Calculated properties

Be4CuAl (F-43m) by revPBE => density of states within about 0.2 eV of the Fermi energy 0.138 states/eV per atom
ThSi₂ (I4/mmm) by GGA-PBEsol => computed electronic band gap 0.0 eV [measured: ThSi2 (α, Cc): band gap 0 eV (a metal, no gap)]
rutile GeO2 (P42/mnm) by GW (G0W0 from PBE) => computed minimum direct energy gap 3.311 eV [measured: optical gap 5.35 eV (rutile, direct-allowed transition)]
ScGaIn2N4 (P-42m) by PET-OMat-S (machine-learned potential) => average volume per atom 15 Å³/atom
HfMoWTiO₈ (Pmmm), under biaxial strain of -1% in the (100) plane by GGA-PBE => longest center-to-vertex distance in the Mo coordination polyhedron 2.051 Å, ε⊥ (normal to the (100) plane) 1.050 %
HfTiVN3 (C2/m) by PET-OMat-S (machine-learned potential) => average volume per atom 10 Å³/atom
NaScFe₂O₄ (P4/mmm) by GGA-PBE => E_f -1.8 eV atom⁻¹
Ge2SSe, sheet by GGA-PBE => ionisation energy 5.0 eV
Ga2PN (P-4m2) by r2SCAN+rVV10 => average volume per atom 15 Å³/atom
ZrVSiGe (Pmm2), under biaxial strain of +1.2% in the (001) plane by GGA-PBEsol => cell length a 3.538 Å, lattice constant b 3.974 Å, unit cell dimension c 4.567 Å, mass per unit volume 6.280 g/cm^3, mean nearest-neighbor separation 2.669 Å, longest center-to-vertex distance in the Ge coordination polyhedron 2.863 Å
hexagonal GaP by GGA-PBE (remark: doubtful) => ε(0) 13 [measured: GaP (zincblende, F-43m): static permittivity 11.1 (300 K)]
CsCl-type CoAl by DFT-LDA (remark: doubtful: it includes the strain energy of another functional's geometry) => E_f -0.7 eV atom⁻¹ [measured: formation enthalpy -26.4 kcal/mol (298 K)]
NbWMo₂Se₈ (P3m1), under biaxial strain of -1% in the (0001) plane by PBE+D3(BJ) => average volume per atom 20 Å³/atom
CsTlTiCl₆ (P3m1) by GGA-PBE => computed electronic band gap 2.2 eV
Al₄AsPSb₂ (P1) by PET-OMat-S (machine-learned potential) => E_f -0.3 eV atom⁻¹
TiWTaC₃ (P3m1) by GGA-PBEsol => density of states within about 0.2 eV of the Fermi energy 0.343 states/eV per atom